We ran DFT-r2SCAN on one added atom of magnesium in V$_2$AlC in P6$_3$/mmc (having replaced one Al by kick-out, that Al pushed off its site) and found that its Mg magnetic moment is 0 μB, its defect relaxation volume is 19.5 Å³, its d$_{min}$(Mg-V) is 2.73 Å and its d$_{min}$(Mg-Al) is 2.88 Å.